First-principles data

Calculations on CdLi2GeSe2Te2 (Aem2) with DFT-HSE06 (remark: doubtful: it includes the strain energy of another functional's geometry) yield an energy relative to the Fmm2 order of 107.6 meV/atom.